We ran DFT-r2SCAN on an O atom (bonded to 2 Ga and 1 Zn; to 3 Ga and 1 Zn without the defect; 2.04 Å from the defect) at an O vacancy (charge +2; the missing O was bonded to 2 Ga and 1 Zn; nearest metals Zn at 1.7 Å, Ga at 2.2 Å, Ga at 2.6 Å, Ga at 3.1 Å and Zn at 3.1 Å) in amorphous gallium-zinc oxide (2:1 Ga:Zn) (remark: not checked against measurements; a learned potential made the glass; includes a lasting rearrangement of the glass; without the cell's charged background, about 0.2 eV higher per unit of positive charge; with the core hole its sign may differ) and found that its initial-state contribution to the O 1s binding energy shift from the average over O atoms in the defect-free film is 0.30 eV and its initial-state chemical shift of the O 1s XPS binding energy from the same atom's defect-free value is 0.38 eV.
We ran ωB97M-V//r2SCAN+rVV10 on MgCp2 adsorbed on aminated monoclinic HfO2(001), with 3.8 bridging NH2 and 3.8 bridging OH per nm² (coverage 0.95 per nm², intact) (remark: not checked against measurements; partly dissociated, with a bond stretched by over 18%; the surface is metastable, as it has a lower form) and found that its adsorption energy E_ads (negative = exothermic) is -1.17 eV.